crystal, symmetry, case, experimental value, method, result
alpha-PbO2-type ZnF2, -, -, ZnF2 (P42/mnm): band gap = 7.0 eV, GW (G₀W₀@r2SCAN), theoretical band gap Eg 8.1 eV
CaMg5P4, No. 164, -, -, "a calculation of effective masses (r2SCAN on HSE06's structure, without spin-orbit coupling)", lowest hole effective mass in any crystal direction 0.19 m_0; mh* along the heaviest direction 1.29 m_0; vertical energy spacing from the valence band edge to the next band below 0.34 eV; minimum energy separation to the next conduction band for states near the CBM 0.36 eV; minimum energy spacing between the highest and second-highest valence bands near the band edge 0.25 eV
PbSn2Cl6, No. 19, -, -, hybrid DFT (HSE06), "theoretical smallest direct band-gap energy Eg,dir 4.26 eV"
Tc5SiB2, No. 140, "wavelength: 633, thickness: 10", -, DFT (PBEsol), CIELAB b* 3; C* 3; solar absorptivity of a planar surface 34 %; light transmittance τv of a layer of thickness 10 nm under daylight illumination 18 %; width of the hyperbolic energy window 0.00 eV; reflectance contrast between polarisations at 633 nm 10 points
K2NaInF6, No. 225, -, -, hybrid DFT (HSE06), "theoretical smallest direct band-gap energy Eg,dir 7.66 eV; density ρ 3.42 g/cc; energy relative to the most stable decomposition products 11 meV atom⁻¹"
Ba5Mg44P10, No. 65, -, -, DFT (r2SCAN), density ρ 2.51 g/cc; energy relative to the most stable decomposition products 50 meV atom⁻¹; E_coh 2.45 eV/atom; density of states at the Fermi energy 0.26 per eV per atom
NaTaB2O6, Cm, -, -, hybrid DFT (HSE06), "theoretical smallest direct band-gap energy Eg,dir 5.96 eV; density ρ 4.02 g/cc; energy relative to the most stable decomposition products 34 meV atom⁻¹"
InF, No. 63, -, -, hybrid DFT (HSE06), theoretical band gap Eg 1.0 eV
Ba2PdBiS, P63/mmc, -, -, DFT (r2SCAN), ratio of the second-smallest to the smallest plasma frequency 12.6
Al2TeS4, P42/mnm, -, -, r2SCAN+rVV10, εs 17
SrCaCu4O4, No. 119, -, -, DFT (r2SCAN), "electron density-of-states effective mass 0.35 m_0; minimum directional electron effective mass 0.33 m_0; effective electron mass mn* in the direction of largest mass 0.47 m_0; CB to CB+1 separation ΔE at the CBM k-point 0.33 eV; m*_DOS,h 4.45 m_0; lowest hole effective mass in any crystal direction 1.89 m_0"
NiPtZn2, No. 123, -, -, "phonons alone in PBEsol, at 300 K", 300 K mean free path of conduction electrons 28.0 nm